Task: estimate the EAM (force field) result for Ta₂WMo₆ (C2/m) (remark: without LO-TO splitting).
Answer: highest-frequency Γ mode without LO–TO splitting 255 cm^-1

Q: What does vdW-DF-cx give for V2RuIrRh8 (C2/m)?
A: The ΔHf is -0.27 eV per atom.

Q: What does DFT-PBEsol give for Mn_Fe in FePt₂Zn (P4/mmm) (1 in 8)?
A: The DOS near EF (about ±0.4 eV) is 0.523 states/eV per atom, the spin polarization P close to the Fermi level is -34.69 %, the total spin magnetic moment of the cell is 28.19 μ_B and the maximum atom-resolved spin moment is 3.576 μ_B.

Task: estimate the PET-OMAD-S (machine-learned potential) result for Pb₈Te₇Se (Fmm2).
Answer: compression modulus 39 GPa

Task: estimate the Stillinger-Weber (force field) result for Cd₂Zn₃S₂Te₃ (Cm).
Answer: mean atomic volume 26.7 Å³/atom

Q: What does DFT-HSE06 give for v_Ru[0] in SrRuFeGe₂ (I4̄m2) (25-atom cell, from the pure elements) (remark: doubtful: it includes the strain energy of another functional's geometry)?
A: The formation energy is 1.65 eV.

Q: What does DFT-PBEsol give for the (110) surface of MgSc3Ir2 (P4/mmm) (8.8 Å film)?
A: The WF is 3.74 eV.

Q: What does MACE-MPA-0 (machine-learned potential) give for v_Pd[0] (site 1 of 3) in La₃Pd₄ (R3̄) (28-atom cell, Pd-rich)?
A: The formation energy is 1.32 eV.

Q: What does DFT-PBEsol give for SnBi₄S₇ (Cm)?
A: The electron effective mass m* is 0.24 m0.

Q: What does GFN1-xTB (tight binding) give for Pb₈S₂TeSe₅ (I4/mmm)?
A: The mean atomic volume is 25.8 Å³/atom.

Task: estimate the DFT-PBEsol result for BaSrCa2Cu2N2 (Amm2).
Answer: mean atomic volume 21.6 Å³/atom

Q: What does PET-OMat-S (machine-learned potential) give for SrIr₂Si₂ (I4/mmm)?
A: The compression modulus is 105 GPa.